DFT results

Q: What does DFT (r2SCAN) give for tetragonal Hg2NiMn2 (I4/mmm) (remark: the magnetic order is undecided)?
A: The net magnetic moment is 1.8 μB per atom.

Task: estimate the DFT (r2SCAN) result for cubic RhLaSi (P2_13).
Answer: net magnetic moment 0.0 μB per atom

Q: What does r2SCAN+U give for rhombohedral NbCoCl6 (R3)?
A: The net magnetic moment is 0.0 μB per atom.

Q: What does DFT (r2SCAN) give for BaAlBO4 (I-4)?
A: The net magnetic moment is 0.0 μB per atom.

Task: estimate the hybrid DFT (HSE06) result for tetragonal TiNi2Mg4O8 (I4/mmm).
Answer: net magnetic moment 0.0 μB per atom

Task: estimate the r2SCAN+U result for triclinic CsCoS2O8 (P-1).
Answer: net magnetic moment 0.0 μB per atom

Q: What does DFT (r2SCAN) give for tetragonal Zn4ScLi3 (I-42d)?
A: The net magnetic moment is 0.0 μB per atom.

Task: estimate the DFT (r2SCAN) result for monoclinic Ir2Na4Cs4O9 (C2/m).
Answer: net magnetic moment 0.0 μB per atom